## alpha-Al2O3 in R-3c, vacancy of O next to interstitial H
HSE06 hybrid DFT results
metastable (−2/−3) defect level above the top of the valence band: 7.81 eV
metastable (−2/−3) defect level below the bottom of the conduction band: 0.30 eV